Simulation summary

r²SCAN gives the Zr-Ti-Mo-Rh compound ZrTiMoRh (space group P4mm) an intensity reflection coefficient at 450 nm of 52 %, an intensity reflection coefficient at 550 nm of 60 %, an intensity reflection coefficient at 633 nm of 59 % and an intensity reflection coefficient at 650 nm of 59 %. r²SCAN gives BaZnSn (space group P63/mmc) an intensity reflection coefficient at 450 nm of 39 %, an intensity reflection coefficient at 550 nm of 37 %, an intensity reflection coefficient at 633 nm of 50 % and an intensity reflection coefficient at 650 nm of 51 %. r²SCAN gives the Zr-Ti compound ZrTi (space group Pmc21) an intensity reflection coefficient at 450 nm of 60 %, an intensity reflection coefficient at 550 nm of 60 %, an intensity reflection coefficient at 633 nm of 59 % and an intensity reflection coefficient at 650 nm of 60 %. r²SCAN predicts that La3O4Te (space group P4/mmm) has an intensity reflection coefficient at 450 nm of 8 %, an intensity reflection coefficient at 550 nm of 5 %, an intensity reflection coefficient at 633 nm of 9 % and an intensity reflection coefficient at 650 nm of 12 %. r²SCAN predicts that the Ca-Cu-Ga compound CaCu6Ga2 (space group P4/mmm) has an intensity reflection coefficient at 450 nm of 61 %, an intensity reflection coefficient at 550 nm of 70 %, an intensity reflection coefficient at 633 nm of 73 % and an intensity reflection coefficient at 650 nm of 74 %. r²SCAN predicts that the La-Rh-Ga compound LaRh2Ga2 (space group I4/mmm) has an intensity reflection coefficient at 450 nm of 49 %, an intensity reflection coefficient at 550 nm of 54 %, an intensity reflection coefficient at 633 nm of 54 % and an intensity reflection coefficient at 650 nm of 55 %. r2SCAN+rVV10 predicts that the Ba-Sr-Ag-Bi compound Ba2SrAg3Bi4 (space group P-4m2) has an intensity reflection coefficient at 450 nm of 46 %, an intensity reflection coefficient at 550 nm of 42 %, an intensity reflection coefficient at 633 nm of 41 % and an intensity reflection coefficient at 650 nm of 40 %. r²SCAN gives the Ca-Pd-Au compound Ca8PdAu2 (space group C2/m) an intensity reflection coefficient at 450 nm of 48 %, an intensity reflection coefficient at 550 nm of 62 %, an intensity reflection coefficient at 633 nm of 63 % and an intensity reflection coefficient at 650 nm of 63 %. r²SCAN predicts that the Ca-Pt-Au compound Ca2PtAu (space group Fm-3m) has an intensity reflection coefficient at 450 nm of 56 %, an intensity reflection coefficient at 550 nm of 62 %, an intensity reflection coefficient at 633 nm of 66 % and an intensity reflection coefficient at 650 nm of 65 %. r2SCAN+rVV10 gives cubic BaPtAs an intensity reflection coefficient at 450 nm of 40 %, an intensity reflection coefficient at 550 nm of 41 %, an intensity reflection coefficient at 633 nm of 39 % and an intensity reflection coefficient at 650 nm of 38 %. r²SCAN gives Ca2Ni4SnSi (calcium nickel tin silicide) (space group P-3m1) an intensity reflection coefficient at 450 nm of 50 %, an intensity reflection coefficient at 550 nm of 43 %, an intensity reflection coefficient at 633 nm of 49 % and an intensity reflection coefficient at 650 nm of 50 %. r²SCAN predicts that the Sr-Au-Sn compound Sr2AuSn (space group P21/m) has an intensity reflection coefficient at 450 nm of 43 %, an intensity reflection coefficient at 550 nm of 48 %, an intensity reflection coefficient at 633 nm of 54 % and an intensity reflection coefficient at 650 nm of 55 %.